Calculated properties

SrCdAsI (R-3m) (-2% biaxial strain in the (0001) plane) was studied in r2SCAN+D3(BJ), where its softest optical mode frequency at q = 0 (negative if unstable) equals 29.36 1/cm.
Within TPSS, Rh3Ru (Pm-3m) is found to have a V/N of 13.7 A^3/atom.
Within LDA, orthorhombic Mn3Ga2Al (Cmmm) (shear strain of +4.5% between the [010] and [001] directions) is found to have a mean density of states in a window of roughly ±0.2 eV centred on E_F of 0.554 states/eV per atom, a spin polarisation near the Fermi level of -29.79 % and a largest on-site spin moment of 2.382 μB.
Within mTASK, rhombohedral Mg2CdHg4Se7 (R3m) is found to have a computed E_g^dir of 0.655 eV.